DFT results

Task: estimate the r²SCAN with hybrid band edges result for an amorphous Ca$_{0.7}$Ti$_{0.3}$O$_{0.79}$N$_{0.34}$/GaN stack (remark: a learned potential made the glass; this method failed a lab check: barrier for electrons).
Answer: conduction-band edge of Ca$_{0.7}$Ti$_{0.3}$O$_{0.79}$N$_{0.34}$ above that of GaN 1.096 eV

Task: estimate the r²SCAN with HSE06 band edges result for the YCu$_2$/GaN (000$\bar{1}$) interface (remark: this method failed its lab check).
Answer: n-type SBH 0.83 eV and p-type SBH 2.33 eV

Q: What does r²SCAN+rVV10 with HSE06 band edges give for BaZrO$_3$ (100) [Pm$\bar{3}$m] covered by FeCo (110) [Pm$\bar{3}$m] (remark: this method failed a lab check: a barrier's change between two metals on one substrate)?
A: The n-type SBH is 1.44 eV and the p-type SBH is 3.24 eV.

As measured, Re on GaN has a Schottky barrier for electrons of 0.82 eV (1.5e+17 carriers per cm³, n-type, ideality factor 1.1).
Q: What does r²SCAN with HSE06 band edges give for the Re/GaN (10$\bar{1}$0) interface (remark: this method failed its lab check)?
A: The n-type SBH is 1.10 eV and the p-type SBH is 2.06 eV.